{"compound": "HCl adsorbed on Cl-precovered (8.7 nm⁻²) Si-terminated NiSi2(111)", "system": "periodic surface cell of 1.15 square nanometres", "method": "rev-vdW-DF2", "remark": "the surface itself rearranges", "intra-adsorbate Cl–H bond length [Å]": 1.29}
{"compound": "HCl adsorbed on (112)-oriented, Si-terminated tetragonal WSi2 after prior adsorption of 12.1 F atoms/nm²", "system": "periodic surface cell of 1.24 square nanometres", "method": "rev-vdW-DF2", "remark": "the surface itself rearranges; the layer has a lower arrangement that the search missed; the search may have missed a lower arrangement of the layer; may include a further rebuilding of the surface", "intra-adsorbate Cl–H bond length [Å]": 1.29}